{"compound": "pristine CoSi₂(111) terminated by a complete Si–Co–Si triple layer", "system": "surface Co atom (bonded to 7 Si, and to Mo of the adsorbate; 0.6 Å below the adsorbate-free surface's top heavy atom) beside reacted Mo(CO)6 (split into C5MoO5 (on Co and Si) and CO (on Co)), adsorbed at a surface density of 0.91 × 10¹⁴ per cm²", "method": "r2SCAN on r2SCAN+rVV10 geometries", "remark": "other products may be lower", "atoms-in-molecules (AIM) charge on Co in the ground state [e]": -1.24, "Bader charge on Co in the core-hole state, including the charge of the hole [e]": -0.91}